{"formula": "CdAg2Br2Cl2", "sg": "Pmn21", "xc": "r2SCAN + SOC", "spin splitting ΔEVB [meV]": 0.00, "k-linear spin-splitting coefficient of the valence band [eV Å]": 0.07, "SOC-induced conduction-band spin splitting [meV]": 0.00, "coefficient α of the linear-in-k spin splitting in the conduction band [eV Å]": 0.05}
{"formula": "SnK2As2Se6", "sg": "P-3", "xc": "r2SCAN + SOC", "spin splitting ΔEVB [meV]": 0.00, "k-linear spin-splitting coefficient of the valence band [eV Å]": 0.00, "SOC-induced conduction-band spin splitting [meV]": 0.00, "coefficient α of the linear-in-k spin splitting in the conduction band [eV Å]": 0.00}